Calculated properties

* Ba3Bi2O7 in I4/mmm, tetragonal: hybrid DFT (HSE06) (remark: doubtful: it includes the strain energy of another functional's geometry) formation energy per atom -1.95 eV atom⁻¹
* In3Ga2P4As in I-4m2, tetragonal: DFT (r2SCAN) formation energy per atom -0.40 eV atom⁻¹
* C18H8S4 in P21/c, monoclinic: SevenNet-0+D3(BJ) (machine-learned potential) formation energy per atom 0.03 eV atom⁻¹
* CuPbH6 in R-3m, rhombohedral: vdW-DF-cx (remark: doubtful: it includes the strain energy of another functional's geometry) formation energy per atom 0.42 eV atom⁻¹
* SrTeF6 in C2/m, monoclinic: DFT (PBEsol) formation energy per atom -2.72 eV atom⁻¹
* BaZn7O8 in P3m1, trigonal: hybrid DFT (HSE06) (remark: doubtful: it includes the strain energy of another functional's geometry) formation energy per atom -1.60 eV atom⁻¹
* CrTa4NbB6 in P2/m: optB86b-vdW (remark: doubtful: it includes the strain energy of another functional's geometry) formation energy per atom -0.51 eV atom⁻¹
* MgAlBr6 in Fm-3m, cubic: DFT (r2SCAN) formation energy per atom -1.12 eV atom⁻¹
* MgMn4S3Se2 in R3m, rhombohedral: DFT (r2SCAN) (remark: not the ground state) formation energy per atom -1.11 eV atom⁻¹
* Ru2Ni2Ge3Si in Pm, monoclinic: DFT (PBEsol) formation energy per atom -0.38 eV atom⁻¹
* Pb3GeSe4 in Pm, monoclinic, P1 ordering: rVV10 formation energy per atom -0.31 eV atom⁻¹
* AgAlSnTe4 in I-4, tetragonal: hybrid DFT (HSE06) (remark: doubtful: it includes the strain energy of another functional's geometry) formation energy per atom -0.36 eV atom⁻¹
* LaLi3Al2 in P6/mmm, hexagonal: vdW-DF-cx formation energy per atom -0.09 eV atom⁻¹
* Cs2S5 in C2/m: hybrid DFT (HSE06) formation energy per atom -0.53 eV atom⁻¹
* Mn5Ga2Pb in I-4m2: DFT (r2SCAN) (remark: not the ground state) formation energy per atom 0.04 eV atom⁻¹
* Zr2Hf4TaMoGe4 in I4mm, tetragonal: optB88-vdW (remark: doubtful: it includes the strain energy of another functional's geometry) formation energy per atom -0.29 eV atom⁻¹
* WAu8 in I4/mmm: MACE-MPA-0 (machine-learned potential) (remark: doubtful: it relaxed to a cell whose proportions differ from the given one's by over 8%) formation energy per atom 0.23 eV atom⁻¹
* Mg2LaTaO6 in R-3, rhombohedral: hybrid DFT (HSE06) formation energy per atom -3.04 eV atom⁻¹
* Co3PtNi4 in Cm: hybrid DFT (HSE06) (remark: doubtful: it includes the strain energy of another functional's geometry) formation energy per atom -0.14 eV atom⁻¹
* InCoF6 in R-3, rhombohedral: DFT (PBEsol) formation energy per atom -2.08 eV atom⁻¹
* Cd3GeO4 in P1, triclinic: PBEsol+D3(BJ) formation energy per atom -1.15 eV atom⁻¹
* MnGa2Al6 in P-62c, hexagonal: BEEF-vdW formation energy per atom 0.00 eV atom⁻¹
* MnCo2In3 in P4/mmm, tetragonal: DFT (r2SCAN) formation energy per atom 0.13 eV atom⁻¹
* C4H14Cl2CoN2O6 in P21/c, monoclinic: WC (remark: doubtful: it includes the strain energy of another functional's geometry) formation energy per atom -0.73 eV atom⁻¹
* CoPdS2 in P-6m2: r²SCAN+rVV10 formation energy per atom -0.25 eV atom⁻¹
* SnGaH5 in Immm, orthorhombic: DFT (r2SCAN) formation energy per atom 0.35 eV atom⁻¹
* Ti2NbVO8 in P2/m, monoclinic: rMS-RPBEl (remark: doubtful: it includes the strain energy of another functional's geometry) formation energy per atom -2.63 eV atom⁻¹
* K3SiBr7 in P4/mbm, tetragonal: DFT (PBEsol) formation energy per atom -1.37 eV atom⁻¹
* FeNi9Cu2 in P4/mmm, tetragonal: DFT (PBEsol) formation energy per atom -0.01 eV atom⁻¹
* ordered Zr1.5Ti1.5Ir in R32, rhombohedral: DFT (r2SCAN) formation energy per atom -0.51 eV atom⁻¹
* SnB2VO6 in R-3, rhombohedral: DFT (r2SCAN) formation energy per atom -2.30 eV atom⁻¹
* Sc6SiC in P2/m: MACE-MPA-0 (machine-learned potential) formation energy per atom -0.18 eV atom⁻¹